DFT results

Compound; Case; Functional; Remark; Result
adlayer of vtms on Al/Cu-terminated η2-CuAl(001) (axes b < c < a); 1.48 nm² cell, vtms: vinyltrimethylsilane, SiC5H12; RPBE//rev-vdW-DF2; "not checked against measurements; the surface itself rearranges; a forced packing, past saturation"; coverage-averaged adsorption energy at 3.4/nm², per adsorbate, negative when stable 0.87 eV
an adlayer of NO on Al-terminated NiAl(100); 1.0 nm² cell; optB88-vdW//rev-vdW-DF2; "not checked against measurements; the surface itself rearranges; at best metastable in rev-vdW-DF2"; coverage-averaged adsorption energy at 11.0/nm², per adsorbate, negative when stable -3.48 eV